DFT results

r²SCAN run on amorphous mixed oxide of indium, gallium and zinc in the atomic proportions 2:1:1, interstitial H (charge -1) (remark: not checked against measurements; a learned potential made the glass; with the core hole its sign may differ; some sites aren't minima in HSE06; some sites include a lasting rearrangement of the glass; most sites probably have a lower form) finished: 1σ spread over 32 sites of the initial-state O 1s core-level shift, site-averaged over O atoms within 4 Å of the defect, relative to those atoms without the defect = 0.08 eV